Calculated properties

rhombohedral K4HgP2 (R-3m, rhombohedral)
functional: derived from G0W0 from r²SCAN (with r²SCAN's spin-orbit coupling added)
computed mismatch between 2.3 eV and the gap by G0W0 with spin-orbit coupling: 0.17 eV

orthorhombic antimony sulfide bromide (Pnma, orthorhombic)
functional: derived from G0W0 from r²SCAN (with r²SCAN's spin-orbit coupling added)
computed mismatch between 2.3 eV and the gap by G0W0 with spin-orbit coupling: 0.25 eV

monoclinic bismuth thiobromide (C2/m, monoclinic)
functional: derived from G0W0 from r²SCAN (with r²SCAN's spin-orbit coupling added)
computed mismatch between 2.3 eV and the gap by G0W0 with spin-orbit coupling: 0.32 eV